Calculated properties

Crystal & Case & Functional & Remark & Energy change on dissociation at 0 K [eV] \\
\hline
gas-phase dissociation InMe(OH)⁺ → In(OH)⁺ + CH3 & - & ωB97M-V//ωB97X-D3(BJ) & not checked against measurements & 3.11 \\
reaction SeF$_5$⁺(g) → SeF$_4$(g) + F⁺(g) & - & ωB97M-V//ωB97X-D3(BJ) & not checked against measurements & 7.81 \\
the gas-phase dissociation Sn(SiH3)⁻ → Sn + SiH3⁻ & - & ωB97M-V//ωB97X-D3(BJ) & not checked against measurements; an atom's spin-orbit lowering may be too small & 2.23 \\
AlF(NH$_2$)⁺ formation via neutral loss of NH$_2$ from AlF(NH$_2$)$_2$⁺ in the gas phase & - & ωB97M-V//ωB97X-D3(BJ) & not checked against measurements & 2.60 \\
gas-phase fragmentation of precursor ion [WH$_2$Cl]⁺ to rearranged product ion [WH$_2$]⁺ by neutral loss of Cl & - & ωB97M-V//ωB97X-D3(BJ) & not checked against measurements & 4.39 \\
gas-phase dissociation AlH(iPr)⁻ → AlH⁻ + iPr & - & ωB97M-V//ωB97X-D3(BJ) & not checked against measurements & 2.41 \\
gas-phase dissociation InH3(PMe3)⁺ (in loosely held pieces) → InH3⁺ (as loosely held pieces) + PMe3 & - & ωB97M-V//ωB97X-D3(BJ) & not checked against measurements & 3.56 \\
Br loss from IrOBr$_2$⁺ to give IrOBr⁺ in the gas phase & - & ωB97M-V//ωB97X-D3(BJ) & not checked against measurements & 2.83 \\
the gas-phase dissociation Ta(CF3)Cl4⁺ → TaCl4 + CF3⁺ & - & ωB97M-V//ωB97X-D3(BJ) & not checked against measurements & 1.88 \\
gas-phase dissociation WOF4(OMe2)⁺ (in loosely held pieces) → WF4(OMe2) + O⁺ & - & ωB97M-V//ωB97X-D3(BJ) & not checked against measurements & 10.56 \\
gas-phase dissociation AlBr3(NCMe)⁻ → AlBr2(NCMe)⁻ (as loosely held pieces) + Br & NCMe: acetonitrile & ωB97M-V//ωB97X-D3(BJ) & not checked against measurements & 3.60 \\
Rh(CO)(PF$_3$)⁻(g) → Rh(CO)(g) + PF$_3$⁻(g) & - & ωB97M-V//ωB97X-D3(BJ) & not checked against measurements & 3.81 \\